First-principles data

crystal & symmetry & case & functional & remark & E − E(Pm order, 62% unlike pairs) [meV/atom] \\
\hline
Al3SiCP2N & Pm & Pm order with 46% unlike pairs & WC & doubtful: it includes the strain energy of another functional's geometry & 90.81 \\
Ge$_3$SSe$_2$SnTe & Pm & Pm order with 46% unlike pairs & mBEEF & doubtful: it includes the strain energy of another functional's geometry & 12.22 \\
Zn4TeSSe2 & P1 & - & SCAN & doubtful: it includes the strain energy of another functional's geometry & -4.118 \\